At the AM05 level, Cs2RbKH4 (Cmmm, No. 65) shows a formation energy referenced to the Cmmm phases of Rb3KH4 and Cs3KH4 of 10.56 meV atom⁻¹.